{"formula": "HfO2", "sg": "P42/nmc", "xc": "r²SCAN", "formation energy from the elements [eV atom⁻¹]": -3.75, "experimental value": "HfO2 (phase not stated): formation enthalpy = -1113.5 kJ/mol, or -3.8469 eV/atom (298 K)"}
{"formula": "arsenopyrite-type RhP2", "sg": "P21/c, monoclinic", "xc": "r²SCAN", "formation energy from the elements [eV atom⁻¹]": -0.74}
{"formula": "ZrV2N", "sg": "P4/nmm, tetragonal", "xc": "r²SCAN", "formation energy from the elements [eV atom⁻¹]": -0.98}
{"formula": "BeZnSi2As4", "sg": "I-4, tetragonal", "xc": "r²SCAN", "formation energy from the elements [eV atom⁻¹]": -0.28}
{"formula": "MgCuAg2", "sg": "I4/mmm, tetragonal", "xc": "r²SCAN", "formation energy from the elements [eV atom⁻¹]": -0.05}
{"formula": "FeCoSi", "sg": "P-3m1, trigonal", "xc": "r²SCAN", "formation energy from the elements [eV atom⁻¹]": -0.35}
{"formula": "Au2HfAl", "sg": "Fm-3m, cubic", "xc": "r²SCAN", "formation energy from the elements [eV atom⁻¹]": -0.54}
{"formula": "MgCdO2", "sg": "R-3m, rhombohedral", "xc": "r²SCAN+rVV10", "formation energy from the elements [eV atom⁻¹]": -2.11}
{"formula": "Cu3(AsO4)2", "sg": "P-1", "xc": "HSE", "formation energy from the elements [eV atom⁻¹]": -1.05, "experimental value": "Cu3(AsO4)2 (P21/c): formation enthalpy = -1522.6 kJ/mol (298 K)"}
{"formula": "Cd8Ga8AsP7S8", "sg": "P1, triclinic", "xc": "r²SCANh", "formation energy from the elements [eV atom⁻¹]": -0.65}
{"formula": "ScGe", "sg": "Cmcm, orthorhombic", "xc": "r²SCAN", "formation energy from the elements [eV atom⁻¹]": -0.90}
{"formula": "RbC3O3", "sg": "C2/m, monoclinic", "xc": "r²SCAN", "formation energy from the elements [eV atom⁻¹]": -1.01}